MACE-MPA-0 (machine-learned potential) run on WPd4 (space group I4/m) finished: shear modulus (VRH average) = 84.97 GPa, Young's modulus (Voigt–Reuss–Hill average) = 225.0 GPa, C11 = 296.3 GPa, C12 = 148.9 GPa, C13 = 187.1 GPa, C33 = 278.3 GPa
PET-OMAD-S+D3(BJ) (machine-learned potential) run on ordered Ga0.75Al0.25As (space group R3m), at the lattice parameters of Ga3AlP4 (remark: without LO-TO splitting) finished: highest-frequency Γ mode without LO–TO splitting = 430 1/cm
DD-r2SCANH run on SrBi2Ga2O7 (space group R32), at the lattice parameters of SrBi2Al2O7 finished: calculated bandgap energy = 5.47 eV
LDA run on CaCdSn3O8 (space group Cm) finished: effective mass of electrons = 0.28 m_e
HSE06+D3(BJ) run on SbAs3O2S4 (space group Cm) (remark: doubtful: it includes the strain energy of another functional's geometry) finished: mixing energy relative to As2OS2 and Sb2OS2 in the Cmc21 structure = 34.86 meV atom⁻¹
GGA-PBEsol run on GaS (space group Pnnm) finished: density = 4.221 g/cm³, c lattice constant = 3.638 Å; vs experiment: GaS (P63/mmc): density 3.86 g/cm³ (298 K)
r²SCAN run on Cs2Pb2O3 (space group I2_13) finished: density = 6.366 g/cm³, mean nearest-neighbor separation = 2.465 Å, lattice parameter a = 9.125 Å, mean separation ⟨d⟩ between cesium and its 6 closest neighbors = 3.185 Å
Stillinger-Weber (force field) run on ordered Zn0.4Cd0.6S0.2Se0.8 (space group Imm2), biaxially strained by +1.5% in the (001) plane finished: wavenumber of the lowest-lying optical phonon at the Brillouin zone centre (negative if imaginary) = 65.51 1/cm
r²SCAN run on Mg3Cu2In (space group P4/mmm) finished: wavenumber of the lowest-lying optical phonon at the Brillouin zone centre (negative if imaginary) = 60.29 1/cm
rVV10 run on Cd2MnI6 (space group P-31m), at the lattice parameters of Ca2MnI6 finished: max. atomic spin moment ms = 4.546 μB
PET-OMat-S (machine-learned potential) run on TaWMoP3 (space group R3) finished: bulk elastic modulus = 207 GPa
PET-OMAD-S (machine-learned potential) run on ZnAl2SnAs4 (space group I-42m) finished: heat of formation = -0.28 eV/atom
GGA-PBEsol run on YGaCO (space group R-3m), -4.5% uniaxial strain along [1-100], other dimensions held (remark: without LO-TO splitting) finished: highest-frequency Γ mode without LO–TO splitting = 678 1/cm
LDA run on Mg4ZnSe5 (space group R3m), +3% uniaxial strain along [1-100] finished: calculated minimum direct band gap = 1.609 eV
PET-OMat-S (machine-learned potential) run on Ca6TiO8 (space group Fm-3m) finished: shear modulus (VRH average) = 66.42 GPa, Young's modulus (Voigt–Reuss–Hill average) = 164.3 GPa, C11 = 193.3 GPa, C12 = 59.47 GPa, C44 = 66.10 GPa, Poisson's ratio (Voigt–Reuss–Hill average) = 0.237
rVV10 run on SnO2 (space group P-3m1) finished: wavenumber of the lowest-lying optical phonon at the Brillouin zone centre (negative if imaginary) = 372.0 1/cm
HSE run on Ca2VO3 (space group Immm), under uniaxial strain of +1.6% in the [010] direction finished: highest Γ-point phonon frequency of the simulation cell = 508.3 1/cm, max. atomic spin moment ms = 2.410 μB, energy difference ΔE with respect to the unstrained lattice = 2.318 meV atom⁻¹, applied uniaxial stress (σ > 0 for tension) = 3.659 GPa
GGA-PBEsol run on MgZn4SeTe4 (space group Imm2) finished: bulk elastic modulus = 49 GPa
PET-OMat-S (machine-learned potential) run on Hf2MnFeRu4 (space group I4/mmm), at the lattice parameters of Ta2MnFeRu4 (remark: without LO-TO splitting) finished: highest-frequency Γ mode without LO–TO splitting = 251 1/cm
GGA-PBEsol run on Ga2NP (space group P-4m2) finished: lattice parameter a = 3.546 Å, c lattice constant = 9.720 Å, density = 5.011 g/cm³, mean nearest-neighbor separation = 2.122 Å
PET-OMat-S (machine-learned potential) run on Rh2PtAl (space group P4/mmm) finished: wavenumber of the lowest-lying optical phonon at the Brillouin zone centre (negative if imaginary) = 110.8 1/cm
HSE run on ordered Mg0.2Zn0.8Te0.8S0.2 (space group I-4) finished: density = 4.952 g/cm³, mean nearest-neighbor separation = 2.536 Å, lattice parameter a = 9.573 Å, c lattice constant = 6.062 Å, ⟨d⟩ from the Mg site to its 4 NNs = 2.761 Å
r²SCAN run on K2MgGeO4 (space group I-4) finished: lattice parameter a = 5.666 Å, c lattice constant = 7.690 Å, density = 3.216 g/cm³, mean nearest-neighbor separation = 2.027 Å, mean separation ⟨d⟩ between potassium and its 4 closest neighbors = 2.731 Å
r²SCAN run on Zn6TeS4Se (space group Cm) finished: effective mass of electrons = 0.17 m_e